* a vacancy of O at the head-to-tail 90° domain wall on (011) in polar orthorhombic (Pca21) Hf0.5Zr0.5O2, a twin that exchanges b and c, by the operation (a,c,b), cations ordered in planes that alternate along a, charge 0, defect at (0.25, 0.75, 0.75) of the non-polar parent's cell, 3-fold O site, one defect per 75 Å² of wall: r2SCAN on r2SCAN+rVV10 geometries (remark: not checked against measurements) size of its energy difference between the two domains 0.000 eV
* La_Hf at the 180° domain wall on (010) in polar orthorhombic Hf$_{0.5}$Zr$_{0.5}$O$_2$ (space group Pca2_1), with the tetragonal pattern kept and the polar layers in register, cations ordered in planes that alternate along c, at -1% biaxial strain across the polar axis, charge -1, defect at (0, 0, 0) of the non-polar parent's cell, one defect per 53 Å² of wall: r2SCAN+rVV10 (remark: not checked against measurements; uncorrected for its images' field, which can attract the wall) size of its energy difference between the two domains 0.000 eV
* Y_Hf–V_O pair at the 180° (100) DW in polar o-phase HfO$_2$ (Pca2_1), with the tetragonal pattern reversed and the polar layers in register, charge +1, defect at (0, 0, 0) and (-0.25, -0.25, -0.25) of the non-polar parent's cell, 3-fold O site, one defect per 51 Å² of wall: HSE06 on r2SCAN+rVV10 geometries (remark: not checked against measurements; the defect changes its form as the wall passes; uncorrected for its images' field, which can attract the wall) size of its energy difference between the two domains 0.743 eV